Calculations on a nearest-neighbor Mo<sub>W</sub>–P<sub>Se</sub> pair in 2H-WSe<sub>2</sub> (2H polytype, at the measured lattice, charge -1, Cs symmetry) with RPBE yield a ⟨d(P–W)⟩ over 2 W neighbors of the defect P of 2.447 Å.